DFT results

Task: estimate the HSE06 result for a Ti interstitial (Ti(i)) in β-silicon nitride (charge +1, spin 3/2, about S6 symmetry, nucleus: N with 3 Si at 1.73 to 1.74 Å, 3.28 Å from the atom with the most spin, mean of 6 alike).
Answer: smallest-magnitude principal value of the ¹⁴N hyperfine tensor 1.40 MHz, ¹⁴N HFC principal value A_ii (second largest in magnitude) 1.42 MHz, ¹⁴N HFC tensor principal value of greatest magnitude 2.39 MHz and core-polarization correction to the ¹⁴N Fermi-contact hyperfine coupling -0.15 MHz

Q: What does HSE06 give for Al on Ga's site next to a vacancy of Ga in wurtzite GaN in P63mc (charge 0, spin 3/2, about Cs symmetry, nucleus: N with 3 Ga at 1.92 to 1.93 Å, with the most spin, mean of 2 alike)?
A: The smallest-magnitude principal value of the ¹⁴N hyperfine tensor is 1.61 MHz, the ¹⁴N HFC principal value A_ii (second largest in magnitude) is 1.65 MHz, the ¹⁴N HFC tensor principal value of greatest magnitude is 34.4 MHz and the core-polarization correction to the ¹⁴N Fermi-contact hyperfine coupling is -11.2 MHz.